DFT results

[rev-vdW-DF2] PtF adspecies on the Si-terminated (011) surface of PtSi (cell axes b < a < c) (remark: this method missed its lab check; some starts fell apart, so it may be short-lived): E_f [reference phases: Pt(s), HF(g), H2(g)] = 0.31 eV
[harmonic transition-state theory on optB88-vdW//rev-vdW-DF2] reaction Co(acac)2* → Co(CH3C(O)CHC(CH2)O)(acac)* + H* on Si-terminated CoSi2(111), acac: acetylacetonate (remark: the same calculation in rev-vdW-DF2 missed its lab check on barriers): log10 k_fwd (s⁻¹) at 200 °C = 11.0, log10 k_fwd (s⁻¹) at 300 °C = 11.6, log10 k_fwd (s⁻¹) at 400 °C = 12.0, common logarithm of the rate constant of the back reaction in s⁻¹ per site, at 300 °C and unit coverages = 5.8, log10 of the reactive sticking probability at 300 °C = 0.0
[r²SCAN] nitrogen incorporated in place of oxygen in a low-density amorphous InGaZnO4 network (mass density 4.75 g/cm³) (remark: a learned potential made the glass; not checked against measurements, and a related check on crystals missed; a single hole may be bound too weakly): standard deviation over sites of the effective correlation energy U = 0.56 eV
[r²SCAN] CrB-type yttrium monosilicide (Cmcm, No. 63) (remark: not checked against measurements): total Fermi surface area, summed over both spins = 17.2 Å⁻², average Fermi velocity = 5.20 ×10⁵ m/s, density of states at the Fermi level = 0.476 states/(eV atom)
[r2SCAN+rVV10] anatase TiO2 supercell of 12 formula units with 1 Ti replaced by Pb and 1 O vacancy, lowest arrangement found, stress-free (remark: this method missed its lab check; the rutile cell is partly reconstructed; the rutile cell can't hold a distortion that may lower it; the anatase cell is partly reconstructed; these methods wrongly put other TiO2 phases below rutile): total energy with respect to the rutile phase = -49.9 meV per formula unit
[TASK on r2SCAN geometries] SiC (polytype 4H, P63mc) with 7.6×10²⁰ cm⁻³ of P impurities at 1.56% occupancy of the Si sublattice, periodic array of neutral dopants, site beside 4 C (quasi-cubic), at the undoped r2SCAN lattice, site symmetry 3m, no spin-orbit coupling (remark: the same calculation in HSE06 missed its lab check; another form is close in energy, and other methods may prefer it): Drude effective mass in the c direction of the dopant-free host with the same number of electrons in rigid bands = 0.497 m_0, m*_opt ⊥ c (undoped host, rigid bands, same n) = 0.373 m_0
[DD-r2SCAN] beta-trisilicon tetranitride, substitutional carbon impurity at the silicon site next to a substitutional boron impurity at the silicon site (C_Si–B_Si), in its lowest form at each charge (remark: the supercell may bias an open shell's anisotropy; not checked against measurements): biaxial strain coefficient of the formation energy ((001) plane, tensile strain positive) in charge state +1, Fermi energy at the valence-band maximum = 50 meV/%, rate of change of the formation energy with uniaxial-stress tensile strain along [100], q = +1, Fermi energy at the valence band edge, lowest value over orientations = -37 meV/%, max. dE_f/dε over orientations (uniaxial stress ∥ [100], tensile ε > 0, q = +1, E_F = E_VBM) = 95 meV/%
[ωB97M-V/C-PCM//B3LYP-D4] H2SO4-promoted aqueous-phase hydrolysis of the Si-O linkage in the Si(OH)3-OSi(OH)3 cluster representing SiO2, 3 further explicit waters, etchant at 1 mol/L, its parts already together, an alternative to the lowest path found, associative path (remark: this method missed its lab check): Gibbs free energy barrier at 25 °C (largest rise from the reactants or any preceding minimum) = 72.5 kJ/mol